We ran DFT (PBE) on the (112̄0) surface of Al₂GaNP₂ (P3m1) (3.6 Å film) and found that its ionisation energy is 5.51 eV.

We ran DFT (PBE) on the (001) surface of monoclinic HfO2 (P21/c) (10.5 Å film) (remark: doubtful: the cells may differ in a second way, such as a distortion that only some of them made, so their differences needn't come from the stated change) and found that its ionisation energy is 7.16 eV.

We ran HSE06@PBE on the (111) surface of cubic PbF₂ (10.4 Å film) and found that its ionisation energy is 7.90 eV.

We ran DFT (PBE) on a freestanding sheet of WMoS₄ and found that its ionisation energy is 5.80 eV.